Computed values

hexagonal Au6Ba2Sr(10-10) surface (P6/mmm, hexagonal), 7.1 Å thick film by PBEsol -> E_surf 0.8 J m-2
tetragonal Cu2MoTi3 (P4/mmm, tetragonal) by PBEsol (remark: doubtful: a reported test of magnetic order or of stability may not show what is said of it) -> modulus of rigidity (Hill average) 43.77 GPa, VRH-averaged elastic modulus E 119.8 GPa